Within DFT-r2SCAN, diffusion of the pair of substitutional P and a vacancy on Co sites along the Σ5 (310)[001] symmetric tilt grain boundary in fluorite CoSi2 (remark: not checked against measurements; the defect's lowest form includes an antisite, and might come apart) is found to have a segregation energy referenced to the identical defect in bulk CoSi2 (negative values favor segregation) of -2.96 eV.
diffusion of the Co self-interstitial along the coincidence interface of Si-terminated CoSi2(111) with N-terminated WC-type TaN(0001) (7:12 supercell match, relative rotation 10.9°, with the strain (-2.2% and -2.2%) applied to TaN) was studied in RPBE (remark: the same calculation in r2SCAN missed its lab check; an idealized interface; not relaxed in its magnetic state; a lower structure may exist; the clean interface may be only metastable), where its segregation energy referenced to the identical defect in bulk CoSi2 (negative values favor segregation) equals -0.11 eV.